Simulation summary

When MoVN2 in Pmm2, no. 25 is calculated with PBEsol, the mean atomic volume is 9.2 A^3/atom. When a neutral interstitial Ar atom in Ca5P3H in P63/mcm, no. 193 (36-atom cell) is calculated with PBEsol, the calculated width of the largest electronic gap close to EF is 0.682 eV and the calculated energy gap between occupied and unoccupied states is 0.682 eV. We ran HISS on a (11-20) slab of ZnCo2Y in R3m, no. 160 (4.0 Å film) and found that its electronic density of states near the Fermi level (within about 0.2 eV) is 0.243 states/eV per atom, its spin polarization P close to the Fermi level is 45.42 % and its largest single-site spin moment (m_max) is 1.937 Bohr magnetons. When the (10-11) surface of ScAl2Si2 in P-3m1 (9.3 Å film) is calculated with r²SCAN+rVV10 (remark: doubtful: it includes the strain energy of another functional's geometry), the surface energy σ is 1.05 J/m2. We ran HSE06 on Cl substituting for Te (next to 2 Ba, 1 Ca and 3 Sr) in BaSr2CaTe4 in P2/m (1 in 16) and found that its calculated energy gap between occupied and unoccupied states is 0.000 eV. When NbSiC2 in Pmn21, no. 31 is calculated with r²SCAN+D3(BJ)-ATM, the electronic density of states near the Fermi level (within about 0.2 eV) is 0.435 states/eV per atom. When Pt4Si in P4/nmm, no. 129 is calculated with r²SCAN+D3(BJ), the formation energy from the elements is -0.48 eV per atom. We ran rVV10 on the neutral Ta vacancy (site 1 of 2) in W2Ta2SSe7 in P3m1, no. 156 (48-atom cell, from the pure elements) and found that its E_f is 3.23 eV. When a (010) slab of Cu4Ca3Si2 in C2/m, no. 12 (8.0 Å film) is calculated with optB86b-vdW, the electronic density of states near the Fermi level (within about 0.2 eV) is 0.630 states/eV per atom. When CrTi4Zr2N7 in I4/mmm, no. 139 is calculated with HSE06 (remark: not the ground state), the largest single-site spin moment (m_max) is 2.724 Bohr magnetons. We ran HSE06 on Al substituting for Ge in IrNiGe2Si2 in R-3m (1 in 8) and found that its electronic density of states near the Fermi level (within about 0.4 eV) is 0.219 states/eV per atom. When a (11-20) slab of ZnHg3Se2Te2 in R3m, no. 160 (6.6 Å film) is calculated with r2SCAN, the conduction band minimum below the vacuum level is 4.20 eV. When a neutral Cu-on-S antisite defect in Cu2Cs2SSe in Amm2, no. 38 (36-atom cell) is calculated with MS-B86bl, the total spin magnetic moment of the cell is 1 Bohr magnetons and the largest single-site spin moment (m_max) is 0.128 Bohr magnetons. We ran HISS on a Ru dopant on a Co site (site 4 of 7) in CuNi2Co7 in P3m1, no. 156 (14.3% Ru) and found that its electronic density of states near the Fermi level (within about 0.4 eV) is 0.338 states/eV per atom, its spin polarization P close to the Fermi level is -29.64 %, its total spin magnetic moment of the cell is 15.1 Bohr magnetons and its largest single-site spin moment (m_max) is 2.271 Bohr magnetons. When the (100) surface of Ti4MoIr3 in I4/mmm (6.6 Å film) is calculated with LDA, the electronic density of states near the Fermi level (within about 0.2 eV) is 0.859 states/eV per atom. We ran r²SCAN+rVV10 on the (110) surface of Ti2CrRh in P4/mmm (6.4 Å film) and found that its workfunction is 4.42 eV.